{"compound": "orthorhombic Ag3Pt5", "space_group": "Amm2, No. 38", "method": "r2SCAN+rVV10+SOC", "energy of formation [eV per atom]": 0.1}
{"compound": "tetragonal ordered Sn0.25Si0.25Ge0.5", "space_group": "P-4m2, No. 115", "system": "at 1 GPa", "method": "r2SCAN", "volume [Å³ per atom]": 24}
{"compound": "Si5C3SnGe", "space_group": "Cm", "method": "optB88-vdW", "remark": "doubtful: it includes the strain energy of another functional's geometry", "energy of mixing from Si5C3Ge2 and Si5C3Sn2 in the Imm2 structure [meV/atom]": 17.41}
{"compound": "rhombohedral LiScSn2O6", "space_group": "R3, No. 146", "method": "HSE06", "calculated band gap [eV]": 4.4}